Simulation summary

HSE06 gives a silver-on-indium antisite defect in monoclinic AgInW<sub>2</sub>O<sub>8</sub> in No. 13 (remark: further charges may be stable) a transition level above valence band (-1/-2) of 1.13 eV and a transition level below conduction band (-1/-2) of 2.39 eV. r2SCAN with HSE06 band edges predicts that La on Ba's site in BaAgSF in P4/nmm (in the growth that favours it most) (remark: further charges may be stable) has a formation energy with Fermi level in mid gap of 0.38 eV. HSE06 predicts that the complex formed by aluminum substituting for silicon and phosphorus substituting for silicon in tetragonal HfSiO<sub>4</sub> in No. 141 (remark: Al_Si–P_Si(-4) has rearranged away from the named sites; some electrons of Al_Si–P_Si(-4) may be the host's own; some electrons of P_Si(-5) may be the host's own; P_Si(-5) may not be converged) has a binding energy (positive if they attract) (Fermi level at the conduction band's bottom) of -1.42 eV. HSE06 predicts that fluorine substituting for tellurium in monoclinic Ga<sub>2</sub>TeS<sub>2</sub> in No. 9 has a transition level above valence band (+1/-1) of 1.48 eV and a transition level below conduction band (+1/-1) of 1.04 eV. r²SCAN predicts that orthorhombic Y<sub>2</sub>Mo<sub>3</sub>O<sub>12</sub> (001) in No. 32 (terminated by O over Mo and 2 O, from the bulk band edges) has an ionization potential of 9.07 eV. r2SCAN with HSE06 band edges predicts that P_Si in BaHfSi3O9 in P-6c2, no. 188 has a transition level above valence band (+1/-1) of 5.07 eV and a transition level below conduction band (+1/-1) of 1.41 eV. r²SCAN gives a single vanadium impurity atom in eta-carbide-type Ti<sub>4</sub>Ni<sub>2</sub>O (remark: it replaces Ti; with a chemical potential of -0.5 eV for the replaced atom) a heat of solution from its element of -0.24 eV. HSE06 predicts that Li on Cd's site in HgCd2Se2S in Cmc21 has a transition level above valence band (0/-1) of 0.04 eV and a transition level below conduction band (0/-1) of 1.16 eV. r²SCAN gives the neutral oxygen vacancy in monoclinic TiO(SO<sub>4</sub>) in No. 15 (site 8f at 0.22 0.03 0.67, O-rich) a formation energy of 2.54 eV. r²SCAN predicts that calciborite (CaB<sub>2</sub>O<sub>4</sub>) has a nearest neighbours (B–O) of 1.36 Å and a nearest neighbours (Ca–O) of 2.30 Å. HSE06 gives CdCl2-type NiI<sub>2</sub> (0001) in No. 166 (terminated by I over Ni, from the bulk band edges) an ionization potential of 6.36 eV. HSE06 gives a random mixed crystal of Pd<sub>0.067</sub>B<sub>0.933</sub>N in No. 194 (remark: The cell didn't keep the structure that is given, since its atoms moved up to 1.4 Å from their sites and it was strained by 8%, so its values are those of a distorted form) a computed band gap of 1.93 eV. r²SCAN predicts that a self-trapped hole polaron in monoclinic Ca<sub>5</sub>(BO<sub>3</sub>)<sub>3</sub>F in No. 8 has a trapping energy of 1.04 eV, a level above valence band of 2.47 eV, a distortion energy of 1.43 eV and a hopping barrier of 0.43 eV. r2SCAN+rVV10 with HSE06 band edges predicts that interstitial fluorine in tetragonal Ca<sub>5</sub>Bi<sub>3</sub>F in No. 140 (in the growth that favours it most) has a formation energy with Fermi level in mid gap of 0.47 eV. r²SCAN gives rhombohedral AgMn<sub>3</sub>Cr<sub>8</sub>S<sub>16</sub> (10-11) in No. 160 (terminated by S (out of 3 S) over Cr, 3 S, S and Mn and, on the other side, terminated by 2 S (out of 3 S) over S and Ag) a mean surface energy of 0.84 J/m² and a mean tensile surface stress averaged over directions of 0.5 N/m. r2SCAN with HSE06 band edges predicts that the oxygen vacancy in trigonal Mg<sub>4</sub>Sb<sub>2</sub>O<sub>9</sub> in No. 165 (site 6f at 0.29 0 0.25) has a unpaired electrons (charge +2) of 0.00, a unpaired electrons (charge +1) of 1, a unpaired electrons (charge 0) of 0.00 and a unpaired electrons (charge -1) of 1. HSE06 gives triclinic AgBi<sub>2</sub>F<sub>12</sub> (001) in No. 2 (terminated by F over F and BiF, from the bulk band edges) an electron affinity of 8.21 eV. HSE06 gives the (01-1) surface of VO(S2O7)(SO4) in P-1 (ending in O over 2 O, S, O, VO, O, O, O and S, from the bulk band edges) an electron affinity of 9.26 eV. r²SCAN gives cubic BaCuSi (100) in No. 198 (terminated by Si over Ba) a tensile surface stress averaged over directions of 0.5 N/m. r2SCAN+rVV10 with HSE06 band edges gives O on Se's site in BiSiSe3 in R-3 (in the growth that favours it most) (remark: further charges may be stable) a formation energy with Fermi level in mid gap of 2.00 eV. r2SCAN+U predicts that triclinic Fe<sub>2</sub>B<sub>2</sub>O<sub>5</sub> (01-1) in No. 2 (terminated by O over Fe) has a moment within spheres of topmost atoms (Fe) of 3.42 μB. r2SCAN+rVV10 predicts that monoclinic Rb<sub>2</sub>ZnBr<sub>4</sub> (001) in No. 14 (terminated by Br over Rb, from the bulk band edges) has an ionization potential of 6.38 eV. r²SCAN gives monoclinic Sr<sub>3</sub>WO<sub>6</sub> (10-1) in No. 14 (terminated by O over O, O and Sr) a surface energy of 1.00 J/m². r²SCAN gives orthorhombic ZrCuSi (101) in No. 62 (terminated by Zr<sub>2</sub>Si over Cu) a work function of 3.46 eV. r²SCAN predicts that orthorhombic Sr<sub>2</sub>Si<sub>5</sub>N<sub>8</sub> in No. 31 has a formation energy of -1.39 eV per atom. r²SCAN predicts that tetragonal CsAgF<sub>3</sub> (101) in No. 140 (terminated by half a layer of F over half a layer of Ag, half a layer of F and CsF) has an outer atoms move out from slab middle (F) of -0.16 Å. r²SCAN predicts that alpha-BaSn(PO<sub>4</sub>)<sub>2</sub> (001) (terminated by half a layer of Ba over O) has an outer atoms move out from slab middle (Ba) of -0.34 Å. r2SCAN with HSE06 band edges predicts that lithium substituting for strontium in strontianite (SrCO<sub>3</sub>) in No. 62 (remark: further charges may be stable) has a unpaired electrons (charge 0) of 1 and a unpaired electrons (charge -1) of 0.00. r²SCAN predicts that a random mixed crystal of Y<sub>0.25</sub>Ga<sub>1.75</sub>Se<sub>3</sub> in No. 9 (remark: The cell didn't keep the structure that is given, since its atoms moved up to 1.1 Å from their sites, so its values are those of a distorted form) has a mean lengths of the given structures bonds (Ga–Se) of 2.44 Å and a mean lengths of the given structures bonds (Y–Se) of 2.75 Å. r²SCAN predicts that a self-trapped hole polaron in rhombohedral Ti<sub>2</sub>Ru<sub>3</sub>As<sub>2</sub> in No. 160 (remark: no self-trapped carrier was found) has a trapping energy of 0.00 eV. HSE06 gives the complex formed by germanium substituting for zirconium and tantalum substituting for zirconium in monoclinic ZrO<sub>2</sub> in No. 14 (remark: some electrons of Ge_Zr–Ta_Zr(-2) may be the host's own) a binding energy (positive if they attract) (Ge_Zr(-2) + Ta_Zr(0) → Ge_Zr–Ta_Zr(-2)) of 0.12 eV. r2SCAN+rVV10 gives monoclinic ordered Cd<sub>0.5</sub>Zn<sub>0.5</sub>Te<sub>0.5</sub>Se<sub>0.5</sub> (001) in No. 9 (terminated by Cd (out of CdZn) over TeSe, from the bulk band edges) an ionization potential of 5.29 eV.